First-principles data

1. kotoite-type manganese orthoborate, double counting: following, kelvin: 600: PBEsol+DMFT at 600 K magnetic-ion contribution to the states at the poorer edge of the DMFT gap (0 if there is no gap or a wide band sets it) 0.0 %
2. Ca₆O₂₄Sb₃Y₇ (P1̄): r2SCAN volume per atom 13 Å³/atom
3. F₅MnRb (Immm): r²SCAN+U volume per atom 15 Å³/atom
4. Cs₄FeS₅ (Cmmm): r²SCAN+rVV10 volume per atom 38 Å³/atom
5. CPb₂Ti₂ (P6₃/mmc): r2SCAN G-modulus 40 GPa
6. Ni8O9 (P-31m): r²SCAN+U (remark: the magnetic order is undecided) maximum on-site magnetic moment 1.65 μB, μ_0M_s 0.44 T, unsigned degree of spin polarisation at E_F 100 %, energy change from FM to the most stable non-FM ordering -8.2 meV per magnetic atom
7. Al₃BC₃ (P6₃): r2SCAN magnetization M 0.0 Bohr magnetons per atom
8. Ac₂BaP₂ (P4/nmm): r2SCAN formation energy -1.4 eV atom⁻¹